DFT results

[r2SCAN on r2SCAN+rVV10 geometries] clean Ru(0001) surface, surface Ru atom (bonded to 9 Ru, and to S of the adsorbate; level with the adsorbate-free surface's top heavy atom; one of 2 alike) beside intact adsorbed HexSH, surface concentration Γ = 0.99 nm⁻² (remark: at best metastable, as a reacted form is lower): Bader charge of Ru (ground state) = 0.01 e, Bader charge of Ru (with the core hole, counting its charge) = -0.27 e
[r2SCAN on r2SCAN+rVV10 geometries] pristine RuAl (110) facet, surface Ru atom (bonded to 6 Al and 4 Ru, and to Al of the adsorbate; level with the adsorbate-free surface's top heavy atom) beside reacted AlCl3 (split into AlCl2 (on Ru) and Cl (on Al and Ru)), surface concentration Γ = 1.00 nm⁻² (remark: other products may be lower): Bader charge of Ru (ground state) = -2.38 e, Bader charge of Ru (with the core hole, counting its charge) = -2.13 e